Computed values

Crystal  Symmetry  Case  Method  Remark  Result  experiment
CuKTe  -  (112̄0)-oriented slab, ≈11-Å-thick layer, indices in the ordered crystal's lattice basis  DFT-r2SCAN  -  IP 3.99 eV  -
Ti3W5  C2/m  neutral C interstitial, 24-atom cell, Ti-rich  r²SCAN+SOC  doubtful: it includes the strain energy of another functional's geometry  E_f -1.06 eV  -
Pt (110)  I4/mmm, tetragonal  21.3 Å slab  DFT-r2SCAN  -  E_surf 1.61 J/m^2  Pt (Fm-3m): mean surface energy 2.28 J/m² (at the melting point)
Cl₃Co  -  neutral Co vacancy defect (Vac_Co) in a sheet, 32-site supercell, μ_Cl at the Cl-rich limit  r²SCAN+rVV10  doubtful: the cell isn't fully relaxed  E_f 2.35 eV  -
AgSn₂  I4/mmm, tetragonal  Ga incorporated on the Sn sublattice (Ga_Sn), 1 of 18 replaced  r²SCAN+SOC  -  near-Fermi-level density of states (DOS, window half-width ≈ 0.4 eV) 0.368 states/eV per atom  -
CoNbRhV₅  Pmm2, orthorhombic  -  DFT-r2SCAN  -  incompressibility 223 GPa  -
At₄Ta  C2/m, monoclinic  I incorporated on the At sublattice (I_At) (site 3 of 3), 1 of 24 replaced  PET-MAD-S 1.6+D3(BJ) (machine-learned potential)  -  substitutional energy -0.31 eV  -
PdPt₇Te₁₂  Pm, monoclinic  -  DFT-PBEsol  -  crystal density 10.68 g cm⁻³; average nearest-neighbour interatomic distance 2.652 Å; length of lattice vector a 6.946 Å; length of lattice vector b 4.013 Å; lattice parameter c 16.91 Å; lattice parameter β (conventional cell) 97.90 deg  -
Al₂Ga₃N₂P₃  Cm, monoclinic  -  DFT-PBEsol  -  formation enthalpy -0.49 eV per atom  -
AcO₆ScTe (112̄0)  P312, trigonal  10.7 Å slab  DFT-r2SCAN  -  E_vac − E_CBM 3.88 eV  -
BiCs₄Na₄Sb₃Tl₄  R3m, rhombohedral  -  PET-MAD-S 1.6 (machine-learned potential)  -  formation enthalpy -0.43 eV per atom  -
F₆Ni₃O₆Sb₄  I4̄3m, cubic  -  PBEsol+DMFT  not the ground state  maximum PM-phase persistent d-shell moment 1.913 μB; largest instantaneous d-shell magnetic moment 1.936 μB  -
Co₄Fe₂PdPt₅  Cm, monoclinic  -  DFT-PBEsol  -  formation enthalpy -0.01 eV per atom  -
Cu₂KNaTe₂ (112̄0)  P3̄m1, trigonal  4.4 Å slab  DFT-PBEsol  -  E_surf 0.43 J/m^2  -
S₃SeSnTi (110)  Imm2, orthorhombic  5.0 Å slab  r²SCAN+SOC  doubtful: it includes the strain energy of another functional's geometry  E_surf 0.37 J/m^2  -
AgAl₇Pt₅Ru₂  Cm, monoclinic  Si incorporated on the Al sublattice (Si_Al) (site 4 of 7), 1 of 21 replaced  DFT-PBEsol  -  substitutional energy -0.07 eV  -
AgAu₃Hg₄S₄  P1̄, triclinic  -  DFT-PBEsol  -  direction-averaged hole mass mh (harmonic mean) 0.233 m_0; arithmetic mean of the Voigt and Reuss shear moduli 5.32 GPa; VRH Young's modulus 15.15 GPa; maximum phonon frequency at Γ (simulation cell) 344.6 cm-1; Poisson's ratio νH in the Hill approximation 0.424; isotropic aggregate VP 2.056 km s⁻¹  -
HfIrMoZr (110)  F4̄3m, cubic  6.9 Å slab  DFT (LDA)  -  near-Fermi-level density of states (DOS, window half-width ≈ 0.2 eV) 1.188 states/eV per atom  -
rutile VO2  P42/mnm  (110) surface, 12.8 Å film  MACE-MPA-0 (machine-learned potential)  -  E_surf 0.47 J/m^2  -
AlGaMgSe₃Te  P1, triclinic  neutral Ga on the Te site (Ga_Te), periodic cell with 35 atoms  DFT-r2SCAN  -  net spin magnetization integrated over the cell 0.999 μB; largest atomic spin magnetic moment 0.207 μB  -
FePt2Au  P4/mmm  -  DFT-PBEsol  -  isotropic aggregate VP 4.141 km s⁻¹; polycrystalline shear wave velocity 1.897 km s⁻¹; elastic Debye temperature θD 259.8 K  -
Ba₃Ge₂In₄  C2/m, monoclinic  neutral In self-interstitial (Inᵢ), periodic cell with 27 atoms  DFT-PBEsol  -  greatest distance moved by any host atom 0.642 Å  -
Hf4S7Se  Cm  sheet, 1 layer  MS0  -  E_vac − E_CBM 5.06 eV  -
Ag₆Li₃Zn₅  Amm2, orthorhombic  -  WC  -  near-Fermi-level density of states (DOS, window half-width ≈ 0.4 eV) 0.287 states/eV per atom  -
CdS₂Se₄Zn₅  P31m, trigonal  -  DFT-PBEsol  -  C33 124.0 GPa; C44 22.33 GPa; maximum phonon frequency at Γ (simulation cell) 305.2 cm-1; Poisson's ratio νH in the Hill approximation 0.322; isotropic aggregate VP 4.450 km s⁻¹; polycrystalline shear wave velocity 2.279 km s⁻¹  -
CuGaY₂  -  (110)-oriented slab, ~7 Å thick, outermost Ga replaced by Al  DFT-HSE06  -  WF 3.76 eV  -
GeKLaS₄  P2₁, monoclinic  -  r²SCANh  -  calculated maximum gap around the Fermi energy 3.495 eV; calculated electronic gap between occupied and empty levels 3.495 eV  band gap 3.4 eV (monoclinic)
B₂CeCo₃  P6/mmm, hexagonal  Al incorporated on the Co sublattice (Al_Co), 1 of 18 replaced  DFT-HSE06  -  near-Fermi-level density of states (DOS, window half-width ≈ 0.4 eV) 0.338 states/eV per atom  -
Ba₅Ga₅Sn  P6̄m2, hexagonal  neutral Sn on the Ga site (Sn_Ga) (4-fold site), 33-atom supercell, elemental reference states  DFT-PBEsol  -  E_f -0.14 eV  -
Fe₆MgP₄  P6̄m2, hexagonal  Zn incorporated on the Fe sublattice (Zn_Fe) (11-fold site), 16.7% Zn doping  DFT-r2SCAN  doubtful  near-Fermi-level density of states (DOS, window half-width ≈ 0.4 eV) 0.463 states/eV per atom; spin polarization near the Fermi level -34.28 %; net spin magnetization integrated over the cell 3.416 μB; largest atomic spin magnetic moment 1.532 μB  -
GaAlPAs  P3m1  (11-20) surface, 3.9 Å film  DFT-HSE06  -  IP 6.20 eV  -
In₉Ir₂Sr  P6/mmm, hexagonal  neutral In on the Ir site (In_Ir), periodic cell with 36 atoms  DFT-r2SCAN  -  average outward displacement of the defect's nearest neighbors 0.229 Å; greatest distance moved by any host atom 0.816 Å  -